Calculated properties

1. La3InO3(010) slab (C2/m), La3InO3 termination above La3InO3: r²SCAN out-of-plane displacement of outer lanthanum atoms (positive away from the slab centre) -0.07 Å, out-of-plane displacement of outer indium atoms (positive away from the slab centre) -0.57 Å
2. La2Fe2I(10-14) slab (P6_3/mmc), Fe2I termination above 2 La: r2SCAN+rVV10 out-of-plane displacement of outer iron atoms (positive away from the slab centre) -0.20 Å, out-of-plane displacement of outer iodine atoms (positive away from the slab centre) 0.09 Å
3. La2Au4GeSi3(112) slab (P-4m2), AuSi termination above La2Au2GeSi: r²SCAN out-of-plane displacement of outer gold atoms (positive away from the slab centre) -0.34 Å, out-of-plane displacement of outer silicon atoms (positive away from the slab centre) -0.09 Å
4. BaAgSb(0001) slab (P6_3/mmc), half a layer of Ba termination above AgSb: r2SCAN+rVV10 (remark: The ionisation energy lies outside the usual range, so it may be wrong) out-of-plane displacement of outer barium atoms (positive away from the slab centre) -0.39 Å
5. Y2Pt(010) slab (Pnma), Y2Pt termination above Y2Pt: r²SCAN out-of-plane displacement of outer platinum atoms (positive away from the slab centre) -0.48 Å
6. DyPd2Si2(101) slab (I4/mmm), half a layer of Dy termination above Pd: r²SCAN out-of-plane displacement of outer dysprosium atoms (positive away from the slab centre) -0.37 Å
7. Gd4Hf3O12(1-20) slab (P-1), O termination above O, O and O: r²SCAN out-of-plane displacement of outer oxygen atoms (positive away from the slab centre) -0.40 Å
8. Y6GaTe5 (C2/m), (010) surface, ending in Te over Te and 2 Y: r2SCAN+rVV10 out-of-plane displacement of outer tellurium atoms (positive away from the slab centre) 0.06 Å
9. Ba2MnIr3O12(0001) slab (R-3m), half a layer of Mn termination above Ba: r²SCAN out-of-plane displacement of outer manganese atoms (positive away from the slab centre) -0.52 Å
10. V2CAs (P63/mmc), (10-10) surface, ending in As (out of V2As) over 2 V (out of V2As) and 2 C: r²SCAN out-of-plane displacement of outer arsenic atoms (positive away from the slab centre) 0.20 Å
11. β-K2SO4-type Rb2ZnBr4(001) slab, Rb termination above 2 Br: r2SCAN+rVV10 out-of-plane displacement of outer rubidium atoms (positive away from the slab centre) -0.12 Å
12. MnTa2Se6(20-1) slab (C2/m), Se termination above 2 Se: r2SCAN+rVV10 out-of-plane displacement of outer selenium atoms (positive away from the slab centre) 0.00 Å
13. Mg2Rh3Te (P-3m1), (10-10) surface, ending in half a plane of RhTe over MgRh: r²SCAN out-of-plane displacement of outer rhodium atoms (positive away from the slab centre) -0.32 Å, out-of-plane displacement of outer tellurium atoms (positive away from the slab centre) 0.03 Å
14. SrMgPt(100) slab (Pnma), Sr termination above Mg: r²SCAN out-of-plane displacement of outer strontium atoms (positive away from the slab centre) -0.11 Å
15. SrFeP2O7(100) slab (P2_1/c), SrO termination above PO: r2SCAN+U out-of-plane displacement of outer oxygen atoms (positive away from the slab centre) -0.10 Å, out-of-plane displacement of outer strontium atoms (positive away from the slab centre) -0.42 Å
16. BiSc6S4 (Cmcm), (100) surface, ending in BiSc6S4 over BiSc6S4: r²SCAN out-of-plane displacement of outer sulfur atoms (positive away from the slab centre) -0.01 Å, out-of-plane displacement of outer bismuth atoms (positive away from the slab centre) 0.32 Å